MACE-MPA-0 (machine-learned potential) gives the (010) surface of dicalcium cuprate (Immm) (5.7-Å-thick slab) a surface formation energy of 1.1 J/m^2.

PBE gives the (11-20) surface of Y2ScInN4 (R-3m) (8.5 Å film) a surface formation energy of 2.0 J/m^2.

PBE gives the (110) surface of B2 RuSc (4.5-Å-thick slab) a surface formation energy of 1.8 J/m^2.

PBEsol predicts that the (001) surface of c-sodium thiophosphate (17.3-Å-thick slab) has a surface formation energy of 0.3 J/m^2.

PBEsol gives the (010) surface of tantalum(V) oxide (Cmmm) (13.0-Å-thick slab) a surface formation energy of 0.7 J/m^2.

PBE gives the (100) surface of PtCoGe2 (Pmn21) (3.6-Å-thick slab) a surface formation energy of 1.1 J/m^2.

SevenNet-l3i5 (machine-learned potential) predicts that the (11-20) surface of AgInSTe (R3m) (5.9 Å film) has a surface formation energy of 0.3 J/m^2.

PBE+D3(BJ) predicts that the (100) surface of Ga3AsSb2 (I-4m2) (8.4-Å-thick slab) (remark: doubtful: it includes the strain energy of another functional's geometry) has a surface formation energy of 0.7 J/m^2.

PET-OMat-S (machine-learned potential) gives the (001) surface of IrNiGe (P4/nmm) (12.2-Å-thick slab) a surface formation energy of 1.6 J/m^2.

PET-OMAD-S (machine-learned potential) gives the (10-10) surface of GaRhHf (P-62m) (6.3-Å-thick slab) a surface formation energy of 2.0 J/m^2.

PBEsol gives the (010) surface of HgP4 (P21/c) (10.4-Å-thick slab) a surface formation energy of 0.6 J/m^2.

PBE predicts that the (100) surface of TiZrSi2 (Pmn21) (3.7-Å-thick slab) has a surface formation energy of 1.9 J/m^2.